Computed values

Formula	Case	Theory	Remark	O 1s binding energy shift in the initial-state approximation, relative to the O mean in the pristine film [eV]	Initial-state contribution to the O 1s binding energy shift, referenced to the same atom with no defect present [eV]
a-InGaZnO<sub>4</sub> obtained at a quenching rate of 3 K ps⁻¹	O atom (bonded to 1 In, 1 Ga and 2 Zn; to 1 Ga and 2 Zn without the defect; 3.95 Å from the defect) at an O vacancy holding one H (charge -1; as H on metal; the missing O was bonded to 3 Ga; nearest metals Ga at 1.9 Å, Ga at 2.4 Å, Ga at 2.5 Å, Ga at 2.7 Å and Zn at 3.4 Å)	r2SCAN	not checked against measurements; a learned potential made the glass; it may ionize in a larger cell; metals trap two of the electrons, and in HSE06 such forms are almost never as stable as charge +1; without the cell's charged background, about 0.2 eV higher per unit of positive charge; with the core hole its sign may differ	-0.45	-0.18